crystal, space group, system, functional, result
WMoO6, Pm, -1.5% biaxial strain in the (001) plane, rVV10, calculated minimum direct energy gap 2.170 eV
Sc₅AlN₆, C2/m, -, r2SCAN, ΔHf -2.01 eV/atom